{"formula": "a single Al adatom at an A step (with a square microfacet) of Re(0001)", "xc": "transition-state theory on RPBE with r2SCAN+rVV10's prefactor", "remark": "the same calculation in r2SCAN+rVV10 missed its lab check on barriers", "hop-over (roll-over) step-descent rate per path at 25 °C [s⁻¹]": 2.3e+07, "hop-over (roll-over) step-descent rate per path at 100 °C [s⁻¹]": 2.5e+08, "hop-over (roll-over) step-descent rate per path at 250 °C [s⁻¹]": 3.9e+09, "hop-over (roll-over) step-descent rate per path at 400 °C [s⁻¹]": 1.8e+10}
{"formula": "lone Ag adatom at a square-microfaceted A step on Pd(111)", "xc": "transition-state theory on RPBE with PBEsol's prefactor", "remark": "the same calculation in r2SCAN+rVV10 missed its lab check on barriers; the slab's magnetism may be an artefact", "hop-over (roll-over) step-descent rate per path at 25 °C [s⁻¹]": 4.7e+06, "hop-over (roll-over) step-descent rate per path at 100 °C [s⁻¹]": 6e+07, "hop-over (roll-over) step-descent rate per path at 250 °C [s⁻¹]": 1.1e+09, "hop-over (roll-over) step-descent rate per path at 400 °C [s⁻¹]": 5.5e+09}